DFT results

Q: What does DFT (r2SCAN) give for an O atom (bonded to 2 In and 1 Zn; 3.09 Å from the defect) at an O vacancy holding one H (charge +1; as H on metal; the missing O was bonded to 4 In; nearest metals In at 2.2 Å, In at 2.3 Å, In at 2.5 Å, In at 2.5 Å and Ga at 3.5 Å) in InGaZnO4 in a low-density amorphous state at 5.53 g/cm³ (remark: such values missed their lab check; a learned potential made the glass)?
A: The nuclear quadrupole coupling constant C_Q of ¹⁷O is 5.28 MHz and the quadrupolar asymmetry parameter η_Q is 0.39.